Computed values

Ga2GeLi2S6(111) slab in Fdd2, no. 43
functional: DFT-r2SCAN
surface energy σ: 0.4 J/m^2

Pd3S2Tl2 in R-3m, no. 166
functional: HSE06 with spin-orbit coupling
HSE06 band gap reduction due to spin-orbit coupling: 0.00 eV

CIn6Sc9Te18 in Cm, no. 8, NSP calculation
functional: r2SCAN+rVV10
volume: 30 Å^3/atom

In3Ni2Sc3(0001) slab in P-62m, no. 189, NSP calculation
functional: DFT-r2SCAN
surface energy σ: 1.4 J/m^2

tricopper silicide in P6_3/mmc, no. 194
functional: DFT-r2SCAN
r2SCAN-calculated adsorption energy E_ads for H2O: -0.27 eV

BeNbRu2 in Fm-3m, no. 225
functional: DFT-r2SCAN
total magnetic moment per atom: 0.0 μ_B/atom

AgMn4Ti5 in P4/mmm, no. 123
functional: DFT-r2SCAN
elongation of the equilibrium crystal habit: 1
equilibrium crystal shape (ECS) flatness: 1.38

Cu2CdSiSe2S2 in C2, (100) surface
functional: r2SCAN+rVV10
surface energy σ: 0.5 J/m^2